Simulation summary

Within ωB97M-V//PBE0-D3(BJ) in PySCF, the gas-phase reaction Al(C2H5)2(CH3) → AlH(C2H5)(CH3) + C2H4 (remark: this method missed its lab check) is found to have a molar reaction enthalpy at 298 K of 121.1 kJ mol⁻¹.

the gas-phase reaction Sn(iPr)(NMe2)3 + H2O → Sn(NMe2)3(OH) + C3H8 was studied in r2SCAN-D4//PBE0-D3(BJ) (remark: not checked against measurements), where its enthalpy change of the reaction at 298 K equals -53.0 kJ mol⁻¹.

the gas-phase addition of H2 to MoO2F2 to form Mo(OH)2F2 was studied in PW6B95-D3(BJ)//ωB97X-D3(BJ) (remark: not checked against measurements), where its ΔH of reaction at 298 K equals 47.0 kJ mol⁻¹.

Within r2SCAN-D4//ωB97X-D3(BJ), the gas-phase protolysis CuCl + N2H4 → Cu(NH2NH) + HCl (remark: the same calculation in ωB97M-V missed its lab check on transition metals' reaction enthalpies) is found to have a ΔH of reaction at 298 K of 115.8 kJ mol⁻¹.

Within CCSD(T)//PBE0-D3(BJ), the gas-phase reaction SiH4 + NH3 → SiH3(NH2) + H2 is found to have an enthalpy change of the reaction at 298 K of -30.4 kJ mol⁻¹.

Within RPBE//PBE0-D3(BJ), the gas-phase reaction AlH(CH3)Cl → AlH(CH3) + Cl (remark: not checked against measurements) is found to have a molar reaction enthalpy at 298 K of 470.2 kJ mol⁻¹.

the gas-phase addition WO2Cl2 + H2 → W(OH)2Cl2 was studied in CCSD(T)//ωB97X-D3(BJ) (remark: not checked against measurements; strong spin-orbit coupling is left out), where its ΔH of reaction at 298 K equals 141.9 kJ mol⁻¹.

the gas-phase reaction NbI5 + HCOOH → Nb(HCOO)I4 + HI was studied in CCSD(T)//ωB97X-D3(BJ) (remark: the same calculation in ωB97M-V missed its lab check on transition metals' reaction enthalpies), where its ΔH of reaction at 298 K equals -9.7 kJ mol⁻¹.